Computed values

At the r2SCAN level, B4 Al₀.₆₇Sc₀.₃₃N with 8.33% As occupancy of the anion site (zero pressure, one Al₃₂Sc₁₆N₄₄As₄ SQS) shows an open-circuit longitudinal sound velocity along the c axis of 8.78 km s⁻¹.
According to LDA, wurtzite GaN co-doped with Ca (8.33% of cation sites) and Nb (4.17% of cation sites) (zero pressure, one Ga₄₂Ca₄Nb₂N₄₈ SQS) (remark: not checked against measurements) has an open-circuit longitudinal sound velocity along the c axis of 7.42 km s⁻¹.
According to PBEsol, wurtzite ZnS containing 4.17 at.% cadmium relative to total cations (zero pressure, one Zn₄₆Cd₂S₄₈ SQS) (remark: not checked against measurements) has an open-circuit longitudinal sound velocity along the c axis of 5.88 km s⁻¹.
At the LDA level, wurtzite GaN with Sr on 4.17% of the cation sites and Ge on 4.17% of the cation sites (stress-free, one quasi-random Ga44Sr2Ge2N48 cell) (remark: not checked against measurements) shows an open-circuit longitudinal sound velocity along the c axis of 7.80 km s⁻¹.